Calculated properties

compound & system & method & remark & result \\
\hline
F-modified Si(100) (13.5 F nm⁻² added to the bare p(2×2) buckled-dimer reconstruction) & one impact of a neutral 25 eV Kr atom, perpendicular incidence, aimed 0.1 Å off the highest Si atom, path 1.30 Å from F (0.8 Å above the top) and 1.50 Å from F (0.6 Å above the top), substrate at 0 K, depths from the host's highest atom, positive downward, negative above & r2SCAN molecular dynamics & the slab is thin for this impact; one trajectory, not a mean & depth of the projectile (at 88 fs) -1.13 Å; depth of the projectile (at 130.3 fs) -1.38 Å; depth of the projectile (at 171.8 fs) -1.73 Å; depth of the projectile (at 212.2 fs) -2.09 Å; depth of the projectile (at 253.8 fs) -2.50 Å; depth of the projectile (at 295.8 fs) -2.91 Å \\
bare MgO(100) surface & one impact of a neutral 50 eV Ar atom, normal incidence, aimed 0.1 Å from the highest atom (O), path passing 0.09 Å from O at the top and 0.10 Å from Mg 2.1 Å below the top, slab at 0 K, depth below the host's highest atom (negative above) & r2SCAN molecular dynamics & one trajectory, not a mean & depth of the projectile (at 50.7 fs) 0.18 Å; depth of the projectile (at 110.6 fs) -0.66 Å; depth of the projectile (at 141.2 fs) -1.85 Å; depth of the projectile (at 168.6 fs) -3.04 Å; depth of the projectile (at 196.1 fs) -4.25 Å \\
pristine Si$_{0.5}$Ge$_{0.5}$(100) in the p(2×2) asymmetric-dimer configuration & one impact of a neutral 50 eV Ar atom, θ = 0° from the surface normal, impact parameter b = 0.68 Å (Ge, depth 4.4 Å) and 1.25 Å (Si, depth 5.8 Å), T$_{slab}$ = 0 K, depth = 0 at the topmost host atom, negative above & r2SCAN molecular dynamics & the slab is thin for this impact; one trajectory, not a mean & depth of the projectile (at 536.8 fs) 4.12 Å \\
p(2×2)-reconstructed clean Ge(100) with buckled dimers & one impact of a neutral 25 eV Ar atom, normal incidence, aimed 0.1 Å from the topmost Ge atom, impact parameters 0.10 Å to top-layer Ge and 1.87 Å to Ge lying 1.6 Å below the top, slab temperature 0 K, depth measured from the topmost host atom (negative above it) & r2SCAN molecular dynamics & the slab is thin for this impact; one trajectory, not a mean & depth of the projectile (at 1.2 fs) -3.87 Å; depth of the projectile (at 7.1 fs) -3.22 Å; depth of the projectile (at 13.1 fs) -2.57 Å; depth of the projectile (at 19.2 fs) -1.93 Å; depth of the projectile (at 26.6 fs) -1.34 Å; depth of the projectile (at 31.3 fs) -1.27 Å \\
α-cristobalite SiO$_{2}$(101) with 4.9 single silanols per nm², after adding 2.5 HCl per nm² & one impact of a neutral 25 eV Ar atom, incident along the normal, on a line that passes 1.64 Å from O 0.3 Å below the top and 1.97 Å from H at the top, slab at 0 K, depths below the host's highest atom, negative above it & r2SCAN molecular dynamics & one trajectory, not a mean & depth of the projectile (at 427.7 fs) -2.57 Å \\
fluorinated m-HfO$_{2}$($\bar{1}$11) holding 18.3 F/nm², after 2.3/nm² exchanges of O for 2 F & one impact of a neutral 25 eV Ar atom, projectile launched perpendicular to the surface, aimed to miss fluorine at height 1.0 Å by 1.32 Å and hafnium at depth 0.5 Å by 0.56 Å, 0 K substrate, negative depths lie above the highest host atom & r2SCAN molecular dynamics & one trajectory, not a mean & depth of the projectile (at 1.2 fs) -3.96 Å; depth of the projectile (at 7.1 fs) -3.31 Å; depth of the projectile (at 13 fs) -2.67 Å; depth of the projectile (at 19 fs) -2.04 Å; depth of the projectile (at 26.9 fs) -1.35 Å; depth of the projectile (at 32.9 fs) -1.00 Å \\
single MoS$_{2}$ sheet & one impact of a neutral 25 eV Kr atom, incidence along the surface normal, impact parameters of 1.44 Å and 1.89 Å with respect to two first-layer S atoms, surface temperature 0 K, depth counted downward from the top host atom & r2SCAN molecular dynamics & one trajectory, not a mean & depth of the projectile (at 95 fs) 0.19 Å; depth of the projectile (at 167.2 fs) -0.69 Å; depth of the projectile (at 186 fs) -1.33 Å; depth of the projectile (at 201.9 fs) -1.97 Å; depth of the projectile (at 231.7 fs) -3.24 Å \\
uncovered Cu(111) substrate & one impact of a neutral 50 eV Ar atom, impact at 55° to the surface normal on a slab at 0 K, incoming line at perpendicular distances of 1.03 and 1.82 Å from two uppermost Cu atoms, depth positive below the highest host atom and negative above & r2SCAN molecular dynamics & one trajectory, not a mean & depth of the projectile (at 26.1 fs) -1.62 Å; depth of the projectile (at 30.6 fs) -1.31 Å; depth of the projectile (at 31.6 fs) -1.26 Å; depth of the projectile (at 45.8 fs) -1.32 Å; depth of the projectile (at 66 fs) -2.29 Å; depth of the projectile (at 80.8 fs) -3.16 Å \\
structurally reorganized variant of NH$_{2}$- and NH-bearing amorphous Si$_{3}$N$_{4}$ & one impact of a neutral 35 eV Ar atom, θ = 0° from the surface normal, impact parameter b = 1.12 Å (N, depth 4.2 Å) and 0.41 Å (Si, depth 5.2 Å), T$_{slab}$ = 0 K, depth = 0 at the topmost host atom, negative above & r2SCAN molecular dynamics & one trajectory, not a mean; a learned potential made the glass & depth of the projectile (at 31.5 fs) 2.84 Å; depth of the projectile (at 37.6 fs) 3.46 Å; depth of the projectile (at 43.1 fs) 3.89 Å; depth of the projectile (at 71.3 fs) 4.29 Å; depth of the projectile (at 126.8 fs) 3.35 Å; depth of the projectile (at 190.9 fs) 1.60 Å \\
bare TiN(100) & one impact of a neutral 25 eV Cl atom, incident along the normal, aimed at a point 0.1 Å from the highest Ti atom, on a line that passes 0.10 Å from Ti 0.2 Å below the top and 0.10 Å from N 2.2 Å below the top, slab at 0 K, depths below the host's highest atom, negative above it & r2SCAN molecular dynamics & one trajectory, not a mean & depth of the projectile (at 0.7 fs) -3.36 Å; depth of the projectile (at 5.8 fs) -2.73 Å; depth of the projectile (at 10.9 fs) -2.10 Å; depth of the projectile (at 16.2 fs) -1.48 Å; depth of the projectile (at 20.3 fs) -1.16 Å; depth of the projectile (at 31.9 fs) -1.44 Å \\
uncovered Mo(110) substrate & one impact of a neutral 5 eV F atom, normally incident, aimed 0.87 Å from a top-layer Mo atom and 0.84 Å from one 2.1 Å deep, substrate temperature 0 K, depths relative to the highest substrate atom, negative above it & r2SCAN molecular dynamics & one trajectory, not a mean & depth of the projectile (at 39.8 fs) -1.38 Å; depth of the projectile (at 47.3 fs) -1.65 Å; depth of the projectile (at 137.6 fs) -1.36 Å; depth of the projectile (at 261.5 fs) -2.50 Å; depth of the projectile (at 396.2 fs) -1.96 Å; depth of the projectile (at 596.7 fs) -1.79 Å \\
free monolayer of h-BN & one impact of a neutral 5 eV H atom, θ = 0°, impact point 0.1 Å from the uppermost B atom, impact parameter 0.10 Å to a top-level B and 1.38 Å to a top-level N, T$_{s}$ = 0 K, depth positive below the highest host atom, negative above & r2SCAN molecular dynamics & one trajectory, not a mean & depth of the projectile (at 0.3 fs) -2.81 Å; depth of the projectile (at 2.3 fs) -2.18 Å; depth of the projectile (at 4.4 fs) -1.55 Å; depth of the projectile (at 7 fs) -0.86 Å; depth of the projectile (at 7.4 fs) -0.82 Å; depth of the projectile (at 10.5 fs) -1.38 Å \\